Simulation summary

Calculations on MgZr3N in Pmmm, orthorhombic (uniaxial [100] strain of -3.6%) with LDA yield a D(E) averaged from about 0.2 eV below to about 0.2 eV above E_F of 0.711 states/eV per atom.
Calculations on MnCuZn6 in P4/mmm, tetragonal with optB88-vdW yield a D(E) averaged from about 0.2 eV below to about 0.2 eV above E_F of 0.334 states/eV per atom, a spin polarization near the Fermi level of -23.13 % and a largest atomic spin magnetic moment of 2.923 μB.
Calculations on VGa in Cmcm, orthorhombic with GAM yield a D(E) averaged from about 0.2 eV below to about 0.2 eV above E_F of 0.637 states/eV per atom and an average Fermi velocity of 2.604 10⁵ m/s.
With WC, we obtain for TaAgCu2 in I4/mmm, tetragonal (constrained to the TaRuCu2 lattice) a D(E) averaged from about 0.2 eV below to about 0.2 eV above E_F of 0.850 states/eV per atom and an average Fermi velocity of 3.079 10⁵ m/s.
Calculations on Nb4ZnAlN2 in P-6m2, hexagonal with r²SCAN yield a D(E) averaged from about 0.2 eV below to about 0.2 eV above E_F of 0.615 states/eV per atom.
Calculations on ordered CuGeS0.5Te1.5 in R3m, rhombohedral with r²SCAN+rVV10 (remark: doubtful) yield a D(E) averaged from about 0.2 eV below to about 0.2 eV above E_F of 0.493 states/eV per atom.
With LDA, we obtain for Ru7Ir in Cmm2 a D(E) averaged from about 0.2 eV below to about 0.2 eV above E_F of 0.780 states/eV per atom.
With r²SCAN+D3(BJ)-ATM, we obtain for TaV2MoP4 in Pmm2, orthorhombic a D(E) averaged from about 0.2 eV below to about 0.2 eV above E_F of 0.422 states/eV per atom.
Calculations on MgCuAl in Imma, orthorhombic (pressure: 15 GPa) with vdW-DF2 yield a D(E) averaged from about 0.2 eV below to about 0.2 eV above E_F of 0.214 states/eV per atom.
Calculations on Ti3Sn in Pm-3m, cubic (+1.6% (001) biaxial strain, out-of-plane dimension fixed) with BEEF-vdW yield a D(E) averaged from about 0.2 eV below to about 0.2 eV above E_F of 1.582 states/eV per atom, an average Fermi velocity of 1.854 10⁵ m/s, a strain energy of 5.544 meV per atom and a ⟨σ_∥⟩ (tension positive) of 3.450 GPa.
Calculations on TiIrCoAl in F-43m (at 12 GPa) with r²SCAN yield a D(E) averaged from about 0.2 eV below to about 0.2 eV above E_F of 0.261 states/eV per atom, an average Fermi velocity of 4.622 10⁵ m/s, a spin polarization near the Fermi level of 99.98 % and a largest atomic spin magnetic moment of 1.215 μB.
Calculations on TiTa in P4/mmm with LDA yield a D(E) averaged from about 0.2 eV below to about 0.2 eV above E_F of 1.947 states/eV per atom and an average Fermi velocity of 3.864 10⁵ m/s.
With vdW-DF-C09, we obtain for Zn3ScS4 in Cmmm (on the lattice of Mg3ScS4) a D(E) averaged from about 0.2 eV below to about 0.2 eV above E_F of 0.380 states/eV per atom.
With PBEsol, we obtain for TaCuGaAl in Pmmm, orthorhombic a D(E) averaged from about 0.2 eV below to about 0.2 eV above E_F of 0.242 states/eV per atom, an average Fermi velocity of 6.811 10⁵ m/s, a VRH shear modulus G of 89.32 GPa, an isotropic Young's modulus in the Voigt–Reuss–Hill (VRH) scheme of 225.6 GPa, a directionally averaged bare plasma frequency of 5.157 eV and a ρ_0λ averaged over transport directions of 15.68 10⁻¹⁶ Ω m².
With r²SCAN, we obtain for ordered Al0.5In0.5Sc in P4/mmm, tetragonal a D(E) averaged from about 0.2 eV below to about 0.2 eV above E_F of 0.815 states/eV per atom and an average Fermi velocity of 3.239 10⁵ m/s.
With optB88-vdW, we obtain for TiNbMoAl in P4mm, tetragonal a D(E) averaged from about 0.2 eV below to about 0.2 eV above E_F of 0.472 states/eV per atom and an average Fermi velocity of 3.134 10⁵ m/s.
Calculations on AlSn3Cu2 in Fmm2 (-3.6% uniaxial strain along [010], other dimensions held) with r²SCAN yield a D(E) averaged from about 0.2 eV below to about 0.2 eV above E_F of 0.322 states/eV per atom, a strain energy of 11.16 meV per atom and a uniaxial tensile stress (negative in compression) of -5.452 GPa.
Calculations on Sc3RuAg2 in P4/mmm, tetragonal (uniaxial [001] strain of +1%) with PBEsol yield a D(E) averaged from about 0.2 eV below to about 0.2 eV above E_F of 0.708 states/eV per atom, a strain energy of 0.564 meV per atom and a uniaxial tensile stress (negative in compression) of 0.787 GPa.
Calculations on La2NiZn in Amm2, orthorhombic with AM05 yield a D(E) averaged from about 0.2 eV below to about 0.2 eV above E_F of 1.095 states/eV per atom and an average Fermi velocity of 2.404 10⁵ m/s.
With HSE06+D3(BJ), we obtain for Zr3S2Se4 in P-3m1 (on the lattice of Pt3S2Se4) (remark: doubtful: it relaxed to a cell whose proportions differ from the given one's by over 8%) a D(E) averaged from about 0.2 eV below to about 0.2 eV above E_F of 0.105 states/eV per atom.
Calculations on ordered Mg0.2Hg0.8O in I4/m, tetragonal (constrained to the MgCd4O5 lattice) with HSE06 yield a D(E) averaged from about 0.2 eV below to about 0.2 eV above E_F of 0.169 states/eV per atom.
With HSE06, we obtain for PtGe in P3m1 a D(E) averaged from about 0.2 eV below to about 0.2 eV above E_F of 0.444 states/eV per atom.
With HISS, we obtain for HfWTi2Si4 in Pmm2, orthorhombic a D(E) averaged from about 0.2 eV below to about 0.2 eV above E_F of 0.348 states/eV per atom.
Calculations on YZrInAl in P4mm, tetragonal with r²SCAN+SOC yield a D(E) averaged from about 0.2 eV below to about 0.2 eV above E_F of 0.728 states/eV per atom.